DFT results

The neutral V_Ta defect in orthorhombic TaNb5As3P3 (Imm2, no. 44) (calculated in a cell of 48 atoms) was studied in vdW-DF2, where its density of states within about 0.4 eV of the Fermi energy equals 0.427 states/eV per atom.
rhombohedral Ti2AlC (R3m, no. 160) was studied in HSE06, where its density of states within about 0.4 eV of the Fermi energy equals 0.288 states/eV per atom.
The Ti_V defect in tetragonal TaVPd6 (P4/mmm, no. 123) (on 1 of 4 sublattice sites) was studied in HSE06, where its density of states within about 0.4 eV of the Fermi energy equals 0.293 states/eV per atom, its net spin magnetisation per cell equals 7.835 μB and its maximum atom-resolved spin moment equals 2.377 μB.
monoclinic InAu2Sb (Pm, no. 6) was studied in PBEsol, where its density of states within about 0.4 eV of the Fermi energy equals 0.379 states/eV per atom.
Within HSE06, orthorhombic InAu2Bi (Pmmn, no. 59) is found to have a density of states within about 0.4 eV of the Fermi energy of 0.338 states/eV per atom.
orthorhombic Sr2ScPt4Zn3 (C222, no. 21) was studied in HSE06, where its density of states within about 0.4 eV of the Fermi energy equals 0.354 states/eV per atom.
Within PBEsol, the neutral V_Ag defect (next to 10 Ag and 2 Ir) in tetragonal IrAg8 (I4/mmm, no. 139) (calculated in a cell of 27 atoms) is found to have a density of states within about 0.4 eV of the Fermi energy of 0.505 states/eV per atom.
cubic ordered TaW0.5Mo0.5 (F-43m, no. 216) was studied in PBEsol, where its density of states within about 0.4 eV of the Fermi energy equals 0.708 states/eV per atom.